First-principles data

Nb3VO10 (P1), -1.6% biaxial strain in the (001) plane by HSE -> calculated minimum direct band gap 3.569 eV
ordered Mg0.5Cd0.5S (P3m1, trigonal), on the lattice of MgZnS2 by LDA -> me* 0.20 m_0